Simulation summary

tetragonal NaSr2Co8Al8 (P4/mmm, no. 123) by r2SCAN => theoretical density 4.66 g/cm^3, energy above the convex hull of competing phases 120 meV per atom, E_coh 4.08 eV per atom, DOS at EF 0.35 per eV per atom
La5O6 (C2/m) by r2SCAN => theoretical density 6.52 g/cm^3, E_coh 6.50 eV per atom, DOS at EF 0.424 per eV per atom
trigonal Ni4AsTe7 (P3m1, no. 156) by r2SCAN => ΔEf -0.21 eV per atom
tetragonal VBO4 (I-4, no. 82) by PBEsol => volume per atom 15.0 A^3/atom
monoclinic Ba15Sc16Ir4O45 (C2/m, no. 12) by HSEsol => theoretical energy gap 3.16 eV
rutile titanium dioxide (P4_2/mnm, no. 136) by HSE06 => theoretical energy gap 3.39 eV [expt.: band gap = 3.05 eV (rutile, 298 K)]
tetragonal tribarium silicate (Ba3SiO5) (I4/mcm, no. 140), (301) surface plane by r2SCAN (remark: may be polar) => surface energy γ 0.89 J/m2
orthorhombic BaSrGeSi3 (Pnma, no. 62), start: r²SCAN by G₀W₀@r²SCAN => smallest direct quasiparticle gap from G0W0 on top of r2SCAN 1.40 eV, difference between the direct and fundamental band gaps (G0W0 from r2SCAN) 0.09 eV
cubic LiAlC (F-43m, no. 216) by PBE0 => magnetic moment 0.00 μB per atom
Ti16Ga7C8Cl (P-6m2) by PBEsol => volume per atom 13.2 A^3/atom
Sc2Cr2GeO11 (R-3) by r²SCAN+rVV10 => shear modulus of elasticity 25 GPa, E-modulus 63 GPa
monoclinic Sr6CuFe2WO14 (C2, no. 5) by r²SCAN+U (remark: the crystal is unstable) => O2 release energy -0.93 eV per molecule
orthorhombic RaRhAl4 (Pmma, no. 51), face: (0 0 1) by r2SCAN => (001) surface energy (lowest-energy termination) 0.24 J/m2, Φ_(001) (most stable termination) 2.27 eV
cubic RhInSn (F-43m, no. 216) by PBEsol => magnetic moment 0.00 μB per atom
rhombohedral TaCo (0001) surface (R-3m, no. 166) by r2SCAN => surface energy γ 2.66 J/m2
cubic platinum digermanide (PtGe2) (Pa-3, no. 205), dilute P solute by r2SCAN => dissolution energy of phosphorus -0.67 eV, solution enthalpy ΔH_sol of P at the solid solubility limit 0.02 eV, change in crystal volume on incorporating a single phosphorus impurity -4.9 Å^3, change in heat of solution ΔH_sol on going from the elemental reference to saturation 0.68 eV